HSE06 on r2SCAN geometries run on amorphous InGaZnO_x (In/Ga/Zn molar ratio 10/1/1), O atom (bonded to 4 In at 2.11 to 2.32 Å), defect-free, quenched sample 2 (remark: such values missed their lab check; a learned potential made the glass; the sign means little, as η is near 1) finished: NQCC C_Q for ¹⁷O = 2.43 MHz
HSE06 on r2SCAN geometries run on a-In-Ga-O (cation ratio In:Ga = 1:2), O atom (bonded to 1 In and 2 Ga at 1.84 to 2.04 Å), defect-free, quenched sample 1 (remark: such values missed their lab check; a learned potential made the glass) finished: NQCC C_Q for ¹⁷O = 4.87 MHz
HSE06 on r2SCAN geometries run on amorphous InGaZnO4 (cooled at 3 K/ps), O atom (neighbours Ga at 1.85 Å (which has 4 O), In at 2.06 Å (5 O), In at 2.26 Å (5 O); 3.21 Å from the defect) at an O vacancy (charge 0; the missing O was bonded to 3 In and 1 Zn; nearest metals Zn at 1.7 Å, In at 1.8 Å, In at 2.6 Å, In at 3.1 Å and In at 3.3 Å) (remark: such values missed their lab check; a learned potential made the glass) finished: NQCC C_Q for ¹⁷O = 5.31 MHz, EFG tensor asymmetry = 0.32
r²SCAN run on amorphous In2O3, O atom (bonded to 4 In at 2.10 to 2.33 Å), defect-free, quenched sample 3 (remark: such values missed their lab check; a learned potential made the glass) finished: NQCC C_Q for ¹⁷O = 2.56 MHz, EFG tensor asymmetry = 0.69
r²SCAN run on amorphous InGaZnO_x (In/Ga/Zn molar ratio 1/1/2), O atom (bonded to 1 In, 1 Ga and 1 Zn; 2.96 Å from the defect) at an O vacancy holding one H (charge -1; as H on metal; the missing O was bonded to 2 Ga and 1 Zn; nearest metals Ga at 1.6 Å, Zn at 2.0 Å, In at 3.0 Å, Zn at 3.2 Å and Zn at 3.4 Å) (remark: such values missed their lab check; a learned potential made the glass; it may ionize in a larger cell; metals trap two of the electrons, and in HSE06 such forms are almost never as stable as charge +1; includes a lasting rearrangement of the glass) finished: NQCC C_Q for ¹⁷O = 4.93 MHz, EFG tensor asymmetry = 0.45
r2SCAN with semicore states run on a-In-Ga-O (cation ratio In:Ga = 3:1), O atom (bonded to 2 In and 2 Ga at 2.04 to 2.22 Å), defect-free, quenched sample 1 (remark: such values missed their lab check; a learned potential made the glass) finished: NQCC C_Q for ¹⁷O = 1.44 MHz
LAK on r2SCAN geometries run on amorphous InGaZnO_x (In/Ga/Zn molar ratio 5/1/3), O atom (bonded to 1 In, 1 Ga and 1 Zn; 3.21 Å from the defect) at an O vacancy holding two H (charge +2; as one H on metal and a hydroxyl; the missing O was bonded to 3 In and 1 Ga; nearest metals Ga at 1.8 Å, In at 2.3 Å, In at 2.3 Å, In at 2.3 Å and In at 3.5 Å) (remark: such values missed their lab check; a learned potential made the glass) finished: NQCC C_Q for ¹⁷O = 4.60 MHz
r²SCAN run on amorphous InGaZnO_x (In/Ga/Zn molar ratio 4/2/3), O atom (bonded to 1 In, 1 Ga and 1 Zn; 2.79 Å from the defect) at an O vacancy (charge 0; the missing O was bonded to 2 In, 1 Ga and 1 Zn; nearest metals In at 1.7 Å, Zn at 1.9 Å, In at 2.5 Å, Ga at 2.6 Å and Zn at 3.5 Å) (remark: such values missed their lab check; a learned potential made the glass; it may ionize in a larger cell) finished: NQCC C_Q for ¹⁷O = 5.14 MHz, EFG tensor asymmetry = 0.62
HSE06 on r2SCAN geometries run on amorphous In-Ga-Zn oxide (In:Ga:Zn = 2:1:1), O atom (bonded to 2 In and 1 Ga; 2.99 Å from the defect) at an O vacancy (charge +2; the missing O was bonded to 1 In, 1 Ga and 2 Zn; nearest metals Zn at 1.9 Å, In at 2.4 Å, Zn at 2.8 Å, Ga at 2.8 Å and Ga at 3.6 Å) (remark: such values missed their lab check; a learned potential made the glass; includes a lasting rearrangement of the glass) finished: NQCC C_Q for ¹⁷O = 4.62 MHz
HSE06 on r2SCAN geometries run on amorphous InGaZnO_x (In/Ga/Zn molar ratio 3/1/1), O atom (bonded to 2 In and 2 Ga; 3.99 Å from the defect) at interstitial H (charge -1; as H on metal; nearest metals In at 2.0 Å, In at 2.0 Å, In at 2.8 Å, In at 2.9 Å and In at 3.0 Å) (remark: such values missed their lab check; a learned potential made the glass; usually not the lowest form at this charge; includes a lasting rearrangement of the glass) finished: NQCC C_Q for ¹⁷O = 2.65 MHz
LAK on r2SCAN geometries run on amorphous InGaZnO_x (In/Ga/Zn molar ratio 1/1/4), O atom (bonded to 1 In and 3 Zn; 3.72 Å from the defect) at an O vacancy (charge +2; the missing O was bonded to 1 Ga and 3 Zn; nearest metals Zn at 1.8 Å, Zn at 2.3 Å, Zn at 2.3 Å, Ga at 2.3 Å and Ga at 3.2 Å) (remark: such values missed their lab check; a learned potential made the glass; includes a lasting rearrangement of the glass) finished: NQCC C_Q for ¹⁷O = 3.92 MHz
HSE06 on r2SCAN geometries run on a-Ga-Zn-O (cation ratio Ga:Zn = 1:5), O atom (bonded to 3 Zn; 3.64 Å from the defect) at interstitial H (charge -1; as H on metal; nearest metals Zn at 1.6 Å, Zn at 2.7 Å, Zn at 2.8 Å, Zn at 3.0 Å and Zn at 3.2 Å) (remark: such values missed their lab check; a learned potential made the glass; usually not the lowest form at this charge; includes a lasting rearrangement of the glass) finished: NQCC C_Q for ¹⁷O = 4.53 MHz